Simulation summary

Task: estimate the GGA-PBEsol result for CuZn3Sn2 intermetallic (space group No. 25).
Answer: density of states within about 0.2 eV of the Fermi level 0.321 states/eV per atom

Q: What does GGA-PBE give for Ni2GaBi (space group Pmn21) (-1.6% biaxial strain in the (001) plane)?
A: The calculated band gap is 0.00 eV.

Q: What does SevenNet-0 (machine-learned potential) give for Hg2Zn2S3Se (space group No. 156)?
A: The shear modulus (Hill average) is 15.00 GPa, the Young's modulus (Hill average) is 41.12 GPa, the elastic constant C11 is 73.22 GPa, the elastic constant C12 is 43.60 GPa, the elastic constant C13 is 37.23 GPa and the elastic constant C33 is 96.06 GPa.

Q: What does GGA-PBE give for WVC2 (tungsten vanadium carbide) (space group No. 25)?
A: The density of states within about 0.2 eV of the Fermi level is 0.724 states/eV per atom and the mean Fermi velocity is 3.020 10⁵ m/s.

Task: estimate the r²SCAN result for KScSn2O6 (potassium scandium tin oxide) (space group No. 25).
Answer: electron effective mass 0.32 m_e

Task: estimate the MACE-MPA-0 (machine-learned potential) result for InSe (indium selenide) (space group No. 62).
Answer: volume 26.7 Å³/atom

Q: What does GGA-PBE give for CdZrO3 (cadmium zirconium oxide) (space group No. 161)?
A: The hole mass (harmonic mean over directions) is 2.316 m_e.

Q: What does PET-OMAD-S (machine-learned potential) give for Ag2SeP (space group No. 166) (at 2.5 GPa) (remark: doubtful: it relaxed to a cell whose proportions differ from the given one's by over 8%)?
A: The volume is 17.8 Å³/atom.

Task: estimate the PW91 result for TiBiFe2O6 (titanium bismuth iron oxide) (space group No. 146).
Answer: density of states within about 0.2 eV of the Fermi level 0.730 states/eV per atom, spin polarisation near the Fermi level 19.86 % and largest spin moment on one atom 3.481 μB

Q: What does GGA-PBEsol give for a two-dimensional structure of LaLuGeI2 (+1.2% biaxial strain in its plane)?
A: The hole mass (harmonic mean over directions) is 0.430 m_e, the energy relative to the unstrained cell is 2.146 meV/atom and the mean in-plane stress, positive in tension is 0.936 N/m.

Task: estimate the PBE+rVV10L result for Hf4ZrSe9Te (space group P3m1).
Answer: density of states within about 0.4 eV of the Fermi level 0.141 states/eV per atom

Q: What does PET-OMAD-S (machine-learned potential) give for high-temperature clinoenstatite (MgSiO3) (+1% uniaxial strain along [100], other dimensions held)?
A: The energy relative to the unstrained cell is 0.639 meV/atom and the uniaxial stress, positive in tension is 1.851 GPa.